## hexagonal WSi2 (P6222), Ge substituting for Si, 1 in 18
PBEsol results
ΔE_sub: 0.79 eV

## fluorite-type nickel disilicide, substitutional Ti impurity at the Si site, on 1 of 16 sublattice sites
OFR2 results
ΔE_sub: -0.55 eV

## monoclinic Cd2Zn4SSe5 (Cm, monoclinic), substitutional Al impurity at the Zn site (site 4 of 4), on 1 of 12 sublattice sites
WC results
remark: doubtful: it includes the strain energy of another functional's geometry
ΔE_sub: 0.71 eV

## PtPd9Au2 (P4/mmm), Cu substituting for Pd (site 2 of 4), 1 in 18
r2SCAN results
ΔE_sub: -0.19 eV

## orthorhombic Ba3Sn5 (Cmcm, orthorhombic), substitutional Ca impurity at the Ba site (10-fold site), on 1 of 12 sublattice sites
HSE06 results
remark: doubtful: it includes the strain energy of another functional's geometry
ΔE_sub: 0.76 eV

## hexagonal Nb3NiSe6 (P6322, hexagonal), substitutional Ga impurity at the Ni site, on 1 of 4 sublattice sites
r2SCAN results
remark: not the ground state
ΔE_sub: 0.08 eV

## In4Se3S (R3m), Pb substituting for In (site 1 of 4), 1 in 16
rVV10 results
ΔE_sub: 1.12 eV

## trigonal CuBi4Te7 (P-3m1, trigonal), substitutional Ge impurity at the Bi site (site 2 of 2), on 1 of 12 sublattice sites
PET-OMat-S (machine-learned potential) results
remark: doubtful: it includes the strain energy of another functional's geometry
ΔE_sub: 0.47 eV

## tetragonal ScZr3Sn2 (P-4m2, tetragonal), substitutional Sb impurity at the Sn site, on 1 of 8 sublattice sites
r2SCAN results
ΔE_sub: -0.63 eV

## orthorhombic Sc3VO7 (C2221, orthorhombic), substitutional Zr impurity at the vanadium site, on 1 of 4 sublattice sites
HSE06 results
remark: doubtful: it includes the strain energy of another functional's geometry
ΔE_sub: 0.42 eV

## orthorhombic ScMoNi6 (Pmm2, orthorhombic), substitutional Mn impurity at the Mo site, on 1 of 4 sublattice sites
r2SCAN results
ΔE_sub: -0.09 eV

## orthorhombic MoRu5 (Amm2, orthorhombic), substitutional Nb impurity at the Mo site, on 1 of 6 sublattice sites
MACE-MPA-0 (machine-learned potential) results
ΔE_sub: -0.13 eV